Relaxed structures from a DFT study of an O vacancy near the interface of SiO2 on the polar faces of 4H-SiC (model 3)

They can include metastable forms and reference structures, such as a clean host or a free molecule. Learned potentials proposed many of the starting structures, and made any amorphous part.

A periodic cell (C182H16O123Si238, charge +1, net moment 1 μB), relaxed in HSE06:
559
Lattice="10.6704 11.089 0 -11.524 11.089 0 -0.2774 0.1456 26.3739" pbc="T T T"
C 4.129 4.474 0.624
C 3.298 7.462 0.619
C 3.683 15.575 0.603
C 2.832 18.559 0.601
C -0.97 3.014 0.742
C -5.619 9.642 0.707
C 5.513 9.643 0.692
C -0.415 11.131 0.734
C -3.517 11.86 0.704
C 7.603 11.881 0.678
C -6.508 12.607 0.734
C 4.597 12.61 0.699
C 1.511 13.255 0.721
C -1.405 14.088 0.737
C -4.386 14.829 0.686
C 6.701 14.853 0.693
C 0.033 0.054 0.761
C 1.953 2.18 0.768
C 1.159 5.216 0.757
C -1.804 5.968 0.793
C -4.797 6.708 0.765
C 6.321 6.702 0.778
C 0.332 8.164 0.792
C -2.599 8.975 0.819
C 8.513 8.978 0.825
C 2.396 10.402 0.803
C 0.718 16.299 0.753
C -2.23 17.047 0.804
C -0.1 19.256 0.806
C -8.697 10.407 0.853
Si 3.272 13.83 1.224
Si -2.253 4.243 1.328
Si 2.874 5.722 1.279
Si -3.078 7.201 1.345
Si -6.102 7.933 1.311
Si 5.026 7.935 1.322
Si -6.926 10.882 1.314
Si 4.176 10.879 1.271
Si -1.772 12.34 1.28
Si 9.341 12.354 1.285
Si -4.799 13.103 1.331
Si 6.303 13.115 1.315
Si -7.815 13.831 1.263
Si 0.291 14.573 1.335
Si -2.678 15.32 1.331
Si -5.668 16.057 1.309
Si 5.409 16.068 1.307
Si 2.429 16.817 1.272
Si 0.724 3.495 1.351
Si -0.106 6.451 1.371
Si 2.031 8.649 1.363
Si -0.88 9.436 1.404
Si -3.942 10.167 1.383
Si 7.178 10.185 1.373
Si -0.536 17.538 1.378
Si -3.491 18.289 1.359
Si 1.594 19.741 1.386
Si -1.297 20.534 1.419
Si -9.907 11.63 1.637
Si 1.183 11.622 1.596
C 0.743 3.497 3.241
C -2.248 4.236 3.221
C 2.886 5.723 3.186
C -3.089 7.212 3.232
C -6.098 7.935 3.208
C 5.014 7.939 3.21
C 7.166 10.162 3.245
C -6.938 10.884 3.221
C 4.161 10.884 3.189
C -1.802 12.358 3.203
C 9.299 12.364 3.208
C -4.803 13.105 3.217
C 6.295 13.108 3.202
C -7.807 13.845 3.184
C 3.286 13.844 3.157
C 0.315 14.58 3.228
C -2.672 15.32 3.223
C -5.663 16.062 3.2
C 5.423 16.066 3.197
C 2.452 16.812 3.184
C -3.506 18.303 3.241
C -0.101 6.456 3.253
C 2.039 8.663 3.252
C -0.925 9.422 3.281
C -3.941 10.153 3.253
C -0.527 17.544 3.26
C 1.608 19.751 3.272
C -1.348 20.514 3.295
C -9.915 11.63 3.427
C 1.18 11.627 3.393
Si 2.455 3.998 3.835
Si -3.529 5.472 3.836
Si 4.586 6.211 3.831
Si 5.868 11.384 3.842
Si -3.089 13.593 3.841
Si 8.007 13.596 3.837
Si -6.091 14.341 3.827
Si 5.001 14.341 3.814
Si 2.026 15.084 3.825
Si -3.947 16.561 3.839
Si 4.149 17.299 3.836
Si 0.306 1.792 3.912
Si -0.537 4.735 3.861
Si 1.609 6.942 3.863
Si -1.378 7.693 3.873
Si -4.383 8.425 3.853
Si 6.727 8.432 3.852
Si -7.36 9.163 3.872
Si 3.741 9.167 3.854
Si 0.764 9.883 3.933
Si -2.225 10.646 3.872
Si 8.878 10.652 3.877
Si -5.23 11.382 3.858
Si -8.186 12.134 3.899
Si 2.909 12.132 3.873
Si -0.121 12.875 3.899
Si -0.961 15.819 3.861
Si 1.181 18.028 3.876
Si -1.797 18.783 3.885
Si 0.338 20.972 3.954
C 2.46 4 5.736
C -3.525 5.473 5.733
C 4.589 6.217 5.726
C -4.382 8.425 5.746
C 6.725 8.43 5.744
C 3.739 9.174 5.749
C -5.227 11.381 5.75
C 5.871 11.382 5.738
C -3.089 13.6 5.739
C 8.007 13.6 5.736
C -6.083 14.345 5.725
C 5.011 14.343 5.717
C 2.033 15.087 5.731
C -3.943 16.565 5.734
C 4.156 17.303 5.733
C 0.317 1.787 5.791
C -0.529 4.739 5.753
C 1.61 6.952 5.755
C -1.383 7.695 5.764
C -7.361 9.171 5.766
C 0.758 9.901 5.807
C -2.233 10.646 5.764
C 8.869 10.648 5.77
C -8.198 12.132 5.782
C 2.898 12.133 5.762
C -0.109 12.874 5.781
C -0.951 15.827 5.756
C 1.184 18.039 5.769
C -1.802 18.785 5.775
C 0.333 20.989 5.827
Si -4.801 13.11 6.349
Si 6.293 13.11 6.345
Si -5.654 16.074 6.34
Si 5.435 16.07 6.346
Si 0.754 3.513 6.378
Si -2.237 4.242 6.351
Si 2.888 5.723 6.361
Si -0.099 6.467 6.374
Si -3.094 7.199 6.361
Si -6.087 7.933 6.375
Si 5.017 7.938 6.359
Si 2.039 8.672 6.394
Si -0.957 9.415 6.401
Si -3.944 10.146 6.37
Si 7.156 10.151 6.368
Si -6.928 10.891 6.387
Si 4.169 10.895 6.374
Si -9.915 11.641 6.407
Si 1.182 11.641 6.394
Si -1.812 12.372 6.378
Si 9.284 12.374 6.383
Si -7.784 13.861 6.364
Si 3.311 13.86 6.363
Si 0.331 14.6 6.381
Si -2.659 15.331 6.354
Si 2.459 16.807 6.376
Si -0.521 17.552 6.389
Si -3.513 18.29 6.365
Si 1.613 19.756 6.415
Si -1.381 20.504 6.415
C -2.227 4.247 8.234
C -3.087 7.204 8.245
C 5.016 7.939 8.247
C -4.803 13.109 8.233
C 6.294 13.109 8.232
C -7.789 13.86 8.245
C 3.307 13.861 8.247
C -2.648 15.339 8.236
C -5.653 16.078 8.225
C 5.434 16.074 8.236
C -3.506 18.295 8.249
C 0.76 3.514 8.267
C 2.887 5.728 8.252
C -0.093 6.479 8.264
C -6.09 7.935 8.265
C 2.035 8.68 8.282
C -0.954 9.422 8.293
C -3.943 10.141 8.259
C 7.16 10.145 8.258
C -6.936 10.892 8.271
C 4.163 10.894 8.258
C -9.919 11.645 8.304
C 1.179 11.645 8.291
C -1.808 12.37 8.255
C 9.29 12.372 8.262
C 0.337 14.603 8.272
C 2.456 16.814 8.269
C -0.514 17.566 8.281
C 1.608 19.766 8.306
C -1.377 20.512 8.307
Si -3.942 3.754 8.831
Si -4.362 14.844 8.826
Si 2.041 2.287 8.907
Si -0.952 3.007 8.868
Si 4.165 4.489 8.855
Si 1.178 5.243 8.88
Si -1.803 5.98 8.863
Si -4.792 6.713 8.863
Si 6.313 6.717 8.854
Si 3.312 7.45 8.89
Si 0.33 8.201 8.924
Si -2.656 8.916 8.911
Si -5.654 9.658 8.886
Si 5.448 9.663 8.874
Si -8.639 10.404 8.921
Si 2.458 10.406 8.904
Si -0.534 11.149 8.92
Si 10.562 11.15 8.931
Si -3.514 11.871 8.857
Si 7.583 11.875 8.861
Si -6.518 12.625 8.865
Si 4.577 12.627 8.866
Si 1.615 13.372 8.914
Si -1.374 14.093 8.869
Si 3.724 15.577 8.886
Si 0.755 16.328 8.912
Si -2.221 17.071 8.876
Si 2.878 18.528 8.927
Si -0.096 19.287 8.948
Si -3.078 20.008 8.917
C -3.935 3.759 10.697
C -1.788 5.986 10.745
C -4.784 6.72 10.742
C -3.521 11.862 10.73
C 7.582 11.866 10.736
C -1.371 14.084 10.748
C -4.355 14.847 10.691
C -7.36 15.578 10.741
C -5.201 17.811 10.732
C -0.113 0.074 10.845
C 2.045 2.302 10.824
C -0.948 3.001 10.756
C 1.177 5.252 10.775
C 3.307 7.451 10.795
C 0.336 8.217 10.843
C -2.645 8.909 10.824
C -5.659 9.657 10.774
C 5.447 9.658 10.761
C -8.644 10.416 10.82
C 2.457 10.411 10.802
C -0.54 11.159 10.831
C -6.528 12.627 10.756
C 4.569 12.627 10.752
C 1.621 13.38 10.824
C 3.715 15.58 10.782
C 0.75 16.334 10.812
C -2.202 17.078 10.761
C 2.867 18.528 10.84
C -3.065 20.001 10.832
C -0.089 19.306 10.871
Si -2.22 4.256 11.304
Si -5.227 4.991 11.298
Si -4.796 13.117 11.274
Si 6.295 13.116 11.276
Si -2.635 15.341 11.298
Si -5.637 16.082 11.282
Si 0.738 3.537 11.378
Si 2.894 5.714 11.364
Si -0.1 6.485 11.411
Si -3.079 7.164 11.422
Si -6.078 7.925 11.389
Si 5.031 7.929 11.366
Si -3.945 10.144 11.38
Si 7.158 10.146 11.38
Si -6.929 10.898 11.399
Si 4.173 10.897 11.383
Si -9.919 11.659 11.434
Si 1.18 11.652 11.43
Si -1.856 12.387 11.417
Si 9.243 12.39 11.43
Si -7.757 13.878 11.425
Si 0.315 14.608 11.408
Si -3.495 18.255 11.425
Si -9.05 8.706 11.501
Si 2.049 8.704 11.464
Si -0.951 9.446 11.494
Si 3.334 13.868 11.468
Si 2.442 16.795 11.478
Si -0.511 17.572 11.463
Si -1.373 20.534 11.514
C -2.189 4.269 13.133
C -5.246 4.998 13.113
C -4.807 13.1 13.085
C 6.291 13.096 13.086
C -2.605 15.355 13.12
C -5.653 16.09 13.102
C 5.035 7.895 13.244
C 0.715 3.566 13.296
C 2.905 5.702 13.281
C -0.078 6.501 13.315
C -3.071 7.116 13.349
C -6.073 7.896 13.263
C -3.96 10.122 13.254
C 7.146 10.124 13.257
C -6.913 10.909 13.294
C 4.192 10.887 13.268
C -9.919 11.712 13.321
C 1.181 11.678 13.313
C -1.913 12.402 13.345
C 0.288 14.613 13.289
C -9.019 8.748 13.447
C 2.079 8.715 13.418
C -0.947 9.473 13.449
C 9.198 12.416 13.37
C 2.434 16.776 13.441
C -0.486 17.588 13.383
C -3.491 18.209 13.351
C -7.721 13.898 13.458
C 3.371 13.87 13.455
C -1.367 20.567 13.478
Si 0.254 1.834 13.832
Si 2.429 4.002 13.806
Si 4.653 6.159 13.819
Si -4.358 8.363 13.832
Si 6.748 8.364 13.827
Si -5.195 11.437 13.774
Si 5.898 11.433 13.767
Si -0.184 12.89 13.833
Si -3.233 13.758 13.842
Si -2.821 2.67 13.856
Si -0.607 4.812 13.893
Si -3.57 5.28 13.869
Si 1.647 6.961 13.877
Si 3.857 9.166 13.948
Si -8.174 12.138 13.925
Si 2.931 12.108 13.924
Si -5.85 14.415 13.88
Si 5.22 14.4 13.877
Si -1.001 15.858 13.887
Si -3.97 16.37 13.858
Si 4.202 17.24 13.859
Si -1.382 7.705 13.98
Si -7.24 9.176 13.973
Si 0.796 9.993 14.047
Si -2.321 10.674 13.984
Si 8.781 10.675 13.995
Si 1.965 15.005 14.042
Si 1.221 18.102 14.043
Si -1.805 18.785 14.008
Si -10.298 10.027 14.075
C -3.937 3.745 15.093
C -4.35 14.842 15.088
O 0.146 2.034 15.441
O 4.757 5.914 15.45
O 6.695 8.238 15.45
O -5.059 11.665 15.387
O 6.031 11.66 15.382
O -0.328 12.949 15.444
O -0.892 4.958 15.544
O -6.24 5.948 15.466
O 1.837 6.773 15.491
H -1.363 7.669 15.46
O -4.381 8.256 15.455
O 2.981 11.878 15.544
O -1.304 15.918 15.517
H -1.833 18.755 15.49
O 4.224 9.137 15.576
O -6.856 9.158 15.6
O -2.632 10.683 15.617
O 8.462 10.687 15.628
O -8.157 12.049 15.56
O 0.987 10.215 15.691
O -10.13 10.36 15.719
O 1.634 14.706 15.67
O 1.327 18.312 15.679
O 1.878 4.065 15.944
H -3.948 3.736 16.177
H -4.337 14.834 16.172
Si -3.972 11.107 16.447
Si 7.112 11.107 16.447
Si -5.529 8.745 16.484
Si 5.545 8.747 16.469
Si 0.599 13.718 16.513
Si 0.872 2.782 16.638
Si 1.945 5.661 16.626
Si 1.942 11.209 16.592
Si -9.186 11.374 16.61
Si 4.751 6.04 17.061
Si -0.994 15.961 17.103
Si 4.286 17.142 17.062
Si -0.671 5.032 17.157
Si 1.43 17.865 17.233
O 6.296 9.947 17.253
O -4.78 9.951 17.264
O 1.276 12.506 17.326
O -9.853 12.692 17.361
O 3.226 5.805 17.545
O 0.668 5.855 17.543
O -5.86 7.53 17.494
O 5.212 7.527 17.477
O -3.592 12.278 17.469
O 7.502 12.277 17.468
O -0.404 14.507 17.504
O 0.176 16.952 17.501
O 2.753 16.998 17.482
O -0.227 3.506 17.565
O 2.632 10.43 17.817
O -8.463 10.631 17.827
O 5.064 15.936 17.775
O -5.954 15.957 17.779
O -2.182 16.556 18.031
O -1.753 5.783 18.072
O 1.381 18.959 18.421
Si -3.907 12.745 18.963
Si 7.19 12.761 18.958
O -4.5 14.243 18.992
O 6.611 14.268 18.974
Si -5.791 15.182 19.195
Si 5.283 15.169 19.178
Si -8.55 10.55 19.444
Si 2.589 10.45 19.436
O -1.021 18.718 19.428
Si -1.901 17.34 19.451
Si -1.497 6.405 19.582
O 4.042 14.215 19.589
O -7.072 14.274 19.607
O -0.638 7.782 19.734
O -4.962 11.748 19.694
O 6.125 11.771 19.68
Si 0.468 19.305 19.73
O -2.525 12.722 19.791
O 8.58 12.724 19.786
O -7.295 9.622 19.894
O 3.861 9.556 19.892
O 1.211 9.727 19.89
O -9.962 9.83 19.854
O 2.661 11.962 20.048
O -3.359 17.764 19.978
O -2.98 6.731 20.091
O -8.461 12.034 20.098
O -5.145 5.199 20.314
O -5.533 16.289 20.336
O -0.739 5.216 20.392
O -1.143 16.25 20.392
O -5.299 7.848 20.533
O 5.878 7.843 20.524
Si 0.375 8.616 20.707
Si 3.419 13.234 20.732
Si -4.402 6.539 20.817
Si -7.663 13.283 20.765
Si -4.742 17.624 20.784
Si -6.374 8.945 21.042
Si 4.792 8.917 21.049
O 0.906 18.7 21.176
Si -5.221 11.684 21.303
Si 5.866 11.691 21.289
O 1.356 7.542 21.386
Si -2.445 12.753 21.403
Si 8.642 12.786 21.396
O -6.448 12.675 21.647
O -5.558 10.166 21.742
O 5.598 10.159 21.728
O 4.602 12.62 21.652
O 2.497 14.126 21.709
O -1.619 3.176 21.849
O -8.604 14.134 21.757
Si -1.171 15.554 21.849
Si -0.745 4.526 21.858
O -0.359 9.349 21.943
O -1.293 11.762 21.889
O -2.101 14.243 21.871
O 9.693 11.731 22.005
O -3.875 12.256 22.001
O 7.181 12.346 21.971
O 2.919 5.676 22.138
O -7.346 8.169 22.058
O 3.83 8.153 22.088
O 2.364 16.786 22.084
Si 2.013 18.355 22.309
O 0.722 4.239 22.448
O -4.085 6.325 22.389
Si 2.55 7.229 22.407
O 0.283 15.212 22.429
O -4.385 17.456 22.352
Si 2.329 4.256 22.642
Si 1.883 15.327 22.6
O -1.512 5.558 22.816
Si -1.069 10.484 22.824
O -1.876 16.595 22.841
O 8.798 9.618 23.278
O -2.487 9.86 23.295
Si -2.901 6.044 23.442
Si -3.27 17.074 23.445
Si 9.516 11.057 23.455
O 1.567 18.648 23.875
O 2.096 7.511 23.964
O -0.21 11.022 24.091
O -11.212 11.064 24.126
O 2.734 4.164 24.223
O -2.501 7.403 24.193
O 2.305 15.251 24.178
O -2.848 18.357 24.307
Si -3.082 8.873 24.415
Si -3.426 19.828 24.439
O 6.493 8.656 24.534
O -4.682 8.783 24.53
O 8.59 11.894 24.467
O -3.831 16.039 24.517
O -3.364 5.006 24.567
O 4.857 15.203 24.625
O -7.193 9.101 24.714
O 4.005 9.061 24.726
O 5.941 11.132 24.693
O -4.112 13.515 24.67
O 6.776 13.558 24.674
O -6.237 15.043 24.657
O 4.176 6.338 24.805
O -5.395 11.247 24.756
O 3.639 17.481 24.766
Si 3.962 4.751 25.13
Si -7.952 7.706 25.066
Si 3.259 7.665 25.118
Si 3.489 15.895 25.105
Si -5.809 9.743 25.224
Si 5.41 9.682 25.215
Si -3.976 11.993 25.2
Si 7.165 12.099 25.199
Si -4.722 14.902 25.206
Si 6.338 14.988 25.217
Si 0.341 11.464 25.533
Si -10.7 11.494 25.585
O 1.365 1.973 25.741
O 0.895 13.037 25.696
O -2.539 9.426 25.821
O 8.579 9.407 25.82
O 1.704 10.547 25.774
O -9.357 10.561 25.819
H -1.21 3.182 26.019
H 0.832 5.351 26.033
H -5.061 6.863 26.044
H -6.784 12.729 26.011
H 4.333 12.742 25.975
H -1.655 14.262 26.013
H 0.387 16.445 26.029
H -2.05 6.13 26.077
H 6.068 6.852 26.058
H 0.05 8.316 26.07
H -2.477 17.215 26.089
H -0.376 19.415 26.083
